Calculated properties

Task: estimate the r²SCAN result for a Ga atom (bonded to 4 O; 1.75 Å from the defect) at an O vacancy (charge +2; the missing O was bonded to 1 In and 2 Ga; nearest metals Ga at 1.7 Å, Ga at 2.3 Å, In at 2.5 Å, Ga at 3.0 Å and Ga at 3.2 Å) in amorphous In-Ga oxide (In:Ga = 1:5) (remark: such values missed their lab check; a learned potential made the glass).
Answer: quadrupole interaction constant C_Q of the ⁷¹Ga nucleus 11.0 MHz and η (EFG) 0.52

Task: estimate the r²SCAN result for a phosphorus–vacancy defect pair (P$_{\mathrm{Te}}$–V$_{\mathrm{Cd}}$) in sphalerite-type CdTe (charge -2, C3v symmetry, atom: the defect's P, with 3 Cd as neighbours).
Answer: ω$_E$ (stiffest axis, all other atoms clamped) 285 cm-1, Einstein wavenumber along the intermediate principal axis (all other atoms fixed) 284 cm-1 and lowest principal Einstein frequency of the atom with the rest of the lattice held fixed 126 cm-1

Task: estimate the r²SCAN result for hafnium-site zinc (Zn$_{\mathrm{Hf}}$) in HfSiO$_4$ [I4$_1$/amd] (net spin 1 μB at charge -1 and 0 μB at charge -2) (remark: one charge is never the lowest (negative U); less sure for a partly filled level; from an extrapolated curve; such barriers missed their lab check, and real ones can be far lower).
Answer: E$_b$,p (classical, CC diagram, q = -2 before capture) 0.00 eV and Marcus barrier for hole capture in charge state -2 0.00 eV

Task: estimate the r²SCAN+rVV10 result for ZrO$_2$ + 6.25 at.% Zn + 6.25 at.% Mo (cation basis), orthorhombic Pbca, antipolar (stress-free, one quasi-random Zr28Zn2Mo2O64 cell).
Answer: effective CN of Zn 5.9, mean bond length of zinc atoms 2.153 Å, effective CN of Zr 6.7, mean bond length of zirconium atoms 2.143 Å, effective CN of Mo 6.4 and mean bond length of molybdenum atoms 1.971 Å

Q: What does DD-PBE0 on HSE06 geometries give for a boron–selenium defect pair (B$_{\mathrm{Si}}$–Se$_{\mathrm{Si}}$) in diamond cubic Si (charge 0, spin 1/2, about Cs symmetry, nucleus: Si with 4 Si at 2.36 to 2.37 Å, 5.87 Å from the atom with the most spin, mean of 2 alike) (remark: probably depends on the cell's size)?
A: The Voronoi atomic spin population ρ is 0.006 electrons.

Task: estimate the r²SCAN+rVV10 result for AlMe2(OPri) on bare Al(111) (coverage 0.91 per nm², intact).
Answer: work function change upon adsorption -0.43 eV

Q: What does HSE06 give for F_O in amorphous In-Ga-Zn-O (In:Ga:Zn = 2:1:3) (at an O site originally bonded to Zn at 1.98 Å, Zn at 2.02 Å, In at 2.07 Å, In at 2.23 Å) (remark: a learned potential made the glass; not checked against measurements; one site in one model)?
A: The Fermi level, counted upwards from the conduction band minimum, at which the ion takes two electrons and parts into a neutral O vacancy and a distant ion (charge +1) is 0.34 eV.

Task: estimate the r²SCAN+rVV10 result for the reaction Si-CH3 + HBr → Si-Br + CH4 of one molecule with one Si-CH3 bond in Si$_{27}$C$_{18}$O$_{45}$H$_{54}$ model of porous organosilicate glass (SiCOH) with two methyls for every three silicon atoms (at one 1.84 Å bond picked as typical, with the attacked Si bonded to 3 O and 1 C, and the leaving C to 3 H and 1 Si at angles of 110°, 111° and 112° to the bond) (remark: this method missed its lab check on reaction energies; the glass is a bond-switching model).
Answer: reaction Gibbs energy including by-product desorption to the gas phase at 25 °C and 1 bar of each gas -0.91 eV, reaction Gibbs energy including by-product desorption to the gas phase at 400 °C and 1 bar of each gas -0.87 eV and reaction Gibbs energy including by-product desorption to the gas phase at 900 °C and 1 bar of each gas -0.78 eV

Task: estimate the DD-r²SCAN result for Bi on Al's site in α-Al2O3 [R-3c] (net spin 1 μB at charge -1 and 0 μB at charge -2) (remark: such values missed their lab check).
Answer: vertical transition energy for radiative electron capture, initial charge state -1 0.19 eV, vertical optical transition energy for electron ionization at q = -2 3.38 eV, vertical emission energy for radiative hole capture at charge state -2 6.77 eV and vertical optical transition energy for hole ionization at q = -1 9.96 eV

Q: What does r²SCAN on HSE06 geometries give for Hf on Al's site next to Ti on Al's site in wurtzite AlN [P63mc] (charge 0, spin 1, about C1 symmetry, nucleus: Ti with 4 N at 1.99 to 2.11 Å, part of the defect and with the most spin) (remark: transition-metal guests' couplings missed their lab check; the orbital term is left out, and may be large; in a test radical the isotropic part was over 25% off the all-electron value)?
A: The A$_{dip}$(⁴⁷Ti) (A∥ = A$_{iso}$ + 2A_dip) is -6.83 MHz.

Task: estimate the r²SCAN+rVV10 result for the reaction O-H* + O-ZrCl3* → (O)2ZrCl2* + HCl (later ligand exchange; following O-H* + ZrCl4 → O-ZrCl3* + HCl; the grafted Zr is bonded to one O and one OH of the surface) on SiO$_2$(101) surface (α-cristobalite) bearing 4.9 OH/nm² as single silanols (1.63 nm² cell).
Answer: TS distance between the H and Cl atoms that become bonded 1.43 Å, TS distance between the Zr and O atoms that become bonded 2.07 Å, transition-state interatomic distance of the O–H bond broken in the reaction 1.37 Å, transition-state interatomic distance of the Zr–Cl bond broken in the reaction 2.84 Å and lower bound on ν‡ (imaginary mode, absolute value) 295 cm-1

Q: What does optB88-vdW//rev-vdW-DF2 give for the reaction Rh(acac)(cod)* → Rh(acac)* + cod* on Rh(111) precovered with 11.4 Al per nm² (1.57 nm² cell, acac: acetylacetonate, cod: 1,5-cyclooctadiene) (remark: the same calculation in rev-vdW-DF2 missed its lab check on clean surfaces' barriers; a bond is so stretched that an adsorbate may be little more than its pieces; the layer has a lower arrangement that the search missed; the barrier may be far too high, as the path may not begin at the reactant's lowest pose; the saddle has no imaginary mode on a rigid slab; the surface itself rearranges; the search may have missed a lower arrangement of the layer)?
A: The activation energy from the adsorbed reactant is 1.18 eV.

Q: What does HSE06 give for lanthanum-site nickel (Ni$_{\mathrm{La}}$) in A-type La$_2$O$_3$ (net spin 3 μB at charge 0 and 2 μB at charge -1) (remark: the carrier changes its orbital on the way; the host also self-traps holes; such barriers missed their lab check, and real ones can be far lower)?
A: The Marcus barrier for hole capture in charge state -1 is 0.02 eV.

Q: What does optB88-vdW//rev-vdW-DF2 give for the reaction Ir(cod)(Cp)* → Ir(Cp)* + cod* on Ir(211) precovered with 7.7 NH per nm² (1.82 nm² cell, cod: 1,5-cyclooctadiene) (remark: the same calculation in rev-vdW-DF2 missed its lab check on clean surfaces' barriers; the clean surface was searched harder than the layer; DFT didn't follow the whole path; the clean surface's value is doubtful; it binds differently on the clean surface)?
A: The transition-state energy relative to that on the clean surface, both referenced to the gas phase is 0.30 eV.

Task: estimate the HISS result for substitutional N on an O site with added H near the amorphous HfO$_2$/amorphous In$_2$O$_3$ interface (2.3 Å into the amorphous In2O3 from interface 1) (remark: one site in one model; includes a wider rearrangement of the stack; not checked against measurements).
Answer: energy required to remove the H atom to a free neutral atom at fixed defect charge +2 3.35 eV

Task: estimate the RPBE + transition-state theory with a kT/h prefactor result for a Ge dangling bond backed by two Si and one Ge near the interface of SiO$_2$ on relaxed Si$_{0.5}$Ge$_{0.5}$(001) (1.4 Å into the Si0.5Ge0.5 from interface 1, total charge 0, reaction: Ge-H + H2O → Ge-OH + H2) (remark: one path at one site in one model; not checked against measurements).
Answer: log10 k$_f$ (k$_f$ in s⁻¹, ZPE-corrected) at 125 °C -1.2, log10 k$_f$ (k$_f$ in s⁻¹, ZPE-corrected) at 400 °C 4.8, base-10 logarithm of the reverse rate constant (s⁻¹) including zero-point energy at 125 °C 2.0 and base-10 logarithm of the reverse rate constant (s⁻¹) including zero-point energy at 400 °C 6.7

Task: estimate the rev-vdW-DF2 result for a layer of adsorbed NH on Al-terminated D0₂₃-ZrAl$_3$(110) (1.47 nm² cell) (remark: the surface itself rearranges; at best metastable in rev-vdW-DF2).
Answer: work function at an adsorbate density of 16.3 nm⁻² 3.60 eV and Bader net charge per adsorbed species (mean) at 16.3/nm² -1.55 e

Task: estimate the HSE06 result for an aluminum–silicon defect pair (Al$_{\mathrm{B}}$–Si$_{\mathrm{B}}$) in hexagonal BN (at the measured lattice, charge 0, spin 1/2, about C1 symmetry, nucleus: N with 3 B at 1.44 to 1.45 Å, 3.76 Å from the atom with the most spin).
Answer: nitrogen-14 hyperfine interaction tensor eigenvalue closest to zero 2.10 MHz, nitrogen-14 hyperfine interaction tensor eigenvalue with the middle absolute value 2.17 MHz, A(¹⁴N) principal value (largest in magnitude) 3.68 MHz and part of the ¹⁴N hyperfine constant a$_{iso}$ due to core-electron spin polarization -0.34 MHz

Q: What does r²SCAN+rVV10//rev-vdW-DF2 give for the reaction HCOOH* → CHOH* + O* on Mo(110) precovered with 6.2 O per nm² (1.12 nm² cell) (remark: the same calculation in rev-vdW-DF2 missed its lab check on clean surfaces' barriers; the barrier may be too high, as the path starts above the reactants' lowest state)?
A: The activation energy from the adsorbed reactant is 0.48 eV.

Task: estimate the r²SCAN result for an O atom (bonded to 3 In and 1 Zn; to 3 In without the defect; 3.90 Å from the defect) at interstitial H (charge +1; as a hydroxyl; nearest metals Zn at 2.3 Å, Zn at 2.5 Å, In at 2.6 Å, In at 2.8 Å and In at 2.8 Å) in amorphous In-Ga-Zn-O (In:Ga:Zn = 3:1:1) (remark: not checked against measurements; a learned potential made the glass; includes a lasting rearrangement of the glass; without the cell's charged background, about 0.2 eV higher per unit of positive charge; with the core hole its sign may differ).
Answer: initial-state chemical shift of the O 1s binding energy from its mean in the defect-free film 0.25 eV and initial-state O 1s core-level binding energy shift relative to the same atom in the defect-free structure 0.27 eV

Task: estimate the LAK on r²SCAN geometries result for a Ga atom (bonded to 5 O at 1.81 to 2.00 Å) in amorphous In-Ga-Zn-O (In:Ga:Zn = 2:3:1) (defect-free, quenched sample 3) (remark: such values missed their lab check; a learned potential made the glass).
Answer: quadrupole interaction constant C_Q of the ⁷¹Ga nucleus -12.3 MHz

Task: estimate the result of a collision-limit estimate on CCSD(T)//PBE0-D3(BJ) for the gas-phase reaction Ti(NEtMe)(OMe)3 → Ti(OMe)3 + NEtMe (remark: not checked against measurements).
Answer: log₁₀ of the upper-bound high-pressure-limit rate coefficient in s⁻¹ at 200 °C -13.1, log₁₀ of the upper-bound high-pressure-limit rate coefficient in s⁻¹ at 300 °C -7.3 and log₁₀ of the upper-bound high-pressure-limit rate coefficient in s⁻¹ at 400 °C -3.2

Q: What does r²SCAN give for an In atom (with a share of the trapped electrons; neighbours O at 2.09, 2.23, 2.23 and 2.42 Å; nearest metal Zn at 2.74 Å; 4.04 Å from the defect) at interstitial H (charge -1; as a hydroxyl; nearest metals Zn at 2.2 Å, In at 2.4 Å, Zn at 2.4 Å, Zn at 2.7 Å and Zn at 3.0 Å) in amorphous In-Ga-Zn-O (In:Ga:Zn = 1:1:2) (remark: a learned potential made the glass; it may ionize in a larger cell; metals trap two of the electrons, and in HSE06 such forms are almost never as stable as charge +1)?
A: The increase in s-electron count within the atomic sphere relative to the same atom without the defect is 0.17.

Q: What does HISS + transition-state theory with a kT/h prefactor give for a Si dangling bond (backed by three C) near the interface of Al2O3 on 4H-SiC(0001) (0.8 Å into the 4H-SiC from interface 1, the Si face, (0001), of 4H-SiC against Al2O3, total charge 0, reaction: Si-H → H in one of that atom's back bonds) (remark: one path at one site in one model; the same calculation in HSE06 missed its lab check)?
A: The log10 k$_f$ (k$_f$ in s⁻¹, ZPE-corrected) at 125 °C is -31.9, the log10 k$_f$ (k$_f$ in s⁻¹, ZPE-corrected) at 400 °C is -13.4, the base-10 logarithm of the reverse rate constant (s⁻¹) including zero-point energy at 125 °C is 11.0 and the base-10 logarithm of the reverse rate constant (s⁻¹) including zero-point energy at 400 °C is 12.0.